| Compound | System | Theory | Remark | Energy relative to adsorbed N [eV] |
|---|---|---|---|---|
| subsurface interstitial N under the Al/Ru-terminated RuAl(110) surface | the most weakly bound atom of an adsorbed layer of 5.3 N atoms/nm² (4 per cell), with the others left on the surface, most stable site up to 2.15 Å deep | rev-vdW-DF2 | this method missed its lab check on pure metals | 0.79 |
| N absorbed interstitially just beneath the RhAl(110) surface with Al/Rh termination | N coverage 5.3 atoms/nm² (4 per cell), most weakly bound atom at its most stable subsurface site within 2.15 Å of the surface, the rest staying adsorbed | rev-vdW-DF2 | this method missed its lab check on pure metals; reference state: metastable, as a structure with two adatoms bonded lies lower | 0.97 |
| Mo(100) with subsurface interstitial N | N coverage 5.0 atoms/nm² (4 per cell), most weakly bound atom at its most stable subsurface site within 2.15 Å of the surface, the rest staying adsorbed | r2SCAN+rVV10 on rescaled rev-vdW-DF2 geometries | the same calculation in rev-vdW-DF2 missed its lab check on pure metals | 2.49 |
| subsurface interstitial N under the Si-terminated ZrSi2(021) surface | axes c < a < b, the most weakly bound atom of an adsorbed layer of 9.8 N atoms/nm² (6 per cell), with the others left on the surface, most stable site up to 2.58 Å deep | RPBE on rescaled rev-vdW-DF2 geometries | the same calculation in rev-vdW-DF2 missed its lab check on pure metals; the layer reconstructs the surface, and other reconstructions may be lower; metastable, as a structure with one of the layer's atoms under the surface lies lower | 0.24 |